Calculated properties

We ran r2SCAN+U on FeNi2SbO6 [R3] and found that its density is 6.16 g/cm³ and its energy above competing phases is 32 meV/atom. When RuBiAgO4 [Pnma] is calculated with r2SCAN+rVV10, the density is 8.83 g/cm³, the energy above competing phases is 128 meV/atom and the cohesive energy is 4.36 eV/atom.